amorphous InGaZnO4 (cooled at 270 K/ps), O atom (bonded to 1 In and 2 Ga; 2.62 Å from the defect) at interstitial H (charge +1; as a hydroxyl; nearest metals Zn at 2.5 Å, In at 2.8 Å, In at 2.8 Å, Ga at 3.0 Å and In at 3.1 Å) / HSE06 on r2SCAN geometries (remark: such values missed their lab check; a learned potential made the glass) / C_Q (e²qQ/h) of ¹⁷O: 5.46 MHz